Calculated properties

The reaction MeOH → OMe* + H* (dissociative adsorption) on adsorbate-free rutile TiO2(110) (lateral cell area of 1.15 nm²) was studied in r2SCAN+rVV10 (remark: sensitive to the slab's thickness), where its H-O bond length of the newly formed bond in the product equals 0.97 Å and its O-Ti bond length of the newly formed bond in the product equals 1.80 Å.